Simulation summary

r2SCAN+rVV10+SOC run on Ni2Au3CuSn6 (space group P-3m1) finished: density of states within about 0.4 eV of the Fermi energy = 0.381 states/eV per atom
mBEEF run on MgY2Ni (space group P4/mmm), neutral antisite Mg on the Ni sublattice, 32-atom simulation cell finished: density of states within about 0.4 eV of the Fermi energy = 0.707 states/eV per atom
SG4 run on Ti4AlAsN2 (space group P-6m2), neutral N vacancy, 32-atom cell finished: density of states within about 0.4 eV of the Fermi energy = 0.547 states/eV per atom
BLYP run on CaCo6Sb4 (space group P-6m2), neutral vacant Co site (10-fold site), 33-atom simulation cell finished: density of states within about 0.4 eV of the Fermi energy = 0.942 states/eV per atom, spin polarisation near the Fermi level = -15.85 %, total spin magnetic moment of the cell = 6.097 Bohr magnetons, maximum local spin moment = 0.649 Bohr magnetons